RbNa2H3 (#71) / hybrid DFT (HSE06) / a-axis length 3.884 Å / lattice parameter b 4.766 Å / cell parameter along the c axis 12.00 Å / ρ 2.010 g/cc / mean nearest-neighbour distance 2.422 Å / shortest interatomic distance d_min 2.268 Å
TaPd5 (#10) / DFT (r2SCAN) / ρ 12.96 g/cc / mean nearest-neighbour distance 2.725 Å / mean interatomic distance between tantalum and its 12 nearest neighbouring atoms 2.755 Å
Sc3AlO6 (#12), scandium-site yttrium (5-fold site), site fraction 1/12 / DFT (PBEsol) / substitutional energy -0.46 eV
LiAlSi (F-43m), Ge substituting for Si, 1 in 16 / PET-OMat-S (machine-learned potential) / substitutional energy -0.26 eV